Sr2RuNbO6 in P4/mmm / DFT-r2SCAN / saturation magnetic polarisation J_s: 0.11 T / spin polarization at the Fermi level: -81 %
monoclinic Ag1 Br6 K2 Mn1 in P21/c / r²SCAN+U+rVV10 / saturation magnetic polarisation J_s: 0.16 T / spin polarization at the Fermi level: 100 %
TlCoGaF6 in C2 / r²SCAN+U / saturation magnetic polarisation J_s: 0.24 T
RhPd12Au3 in P4/mmm / DFT-r2SCAN / saturation magnetic polarisation J_s: 0.25 T / spin polarization at the Fermi level: -61 %
La2CuSi3 in Imm2 / DFT-r2SCAN / saturation magnetic polarisation J_s: 0.032 T / spin polarization at the Fermi level: 7 %
rhombohedral K2 O12 U1 W3 in R-3m / r²SCAN+U / saturation magnetic polarisation J_s: 0.080 T / spin polarization at the Fermi level: 100 %
orthorhombic Ga1 Mn1 V6 in Amm2 / DFT-r2SCAN / saturation magnetic polarisation J_s: 0.005 T / spin polarization at the Fermi level: 6 %
tetragonal Cu1 Ni1 O6 Pu1 in P42nm / r²SCAN+U / saturation magnetic polarisation J_s: 0.12 T / spin polarization at the Fermi level: 100 %
cubic Cu1 Ir5 S8 in F-43m / DFT-r2SCAN / saturation magnetic polarisation J_s: 0.097 T / spin polarization at the Fermi level: 94 %
rhombohedral O6 Rh1 Sr3 Zn1 in R-3c / DFT-r2SCAN / saturation magnetic polarisation J_s: 0.079 T / spin polarization at the Fermi level: -100 %
HfTiZn4 in F-43m / DFT-r2SCAN / saturation magnetic polarisation J_s: 0.31 T / spin polarization at the Fermi level: 15 %
Ce4N2Te3 in Pnma / r²SCAN+rVV10 / saturation magnetic polarisation J_s: 0.19 T
Ti3NbFe4 in P4/mmm / DFT-r2SCAN / saturation magnetic polarisation J_s: 0.27 T / spin polarization at the Fermi level: 14 %
monoclinic O14 Si4 V2 Zn3 in C2/c / r²SCAN+U / saturation magnetic polarisation J_s: 0.18 T
ZrMnCoSi2 in I-4m2 / DFT-r2SCAN / saturation magnetic polarisation J_s: 0.73 T / spin polarization at the Fermi level: 24 %
trigonal Ag1 Mn1 Se2 in P-3m1 / DFT-r2SCAN / saturation magnetic polarisation J_s: 0.57 T / spin polarization at the Fermi level: 100 %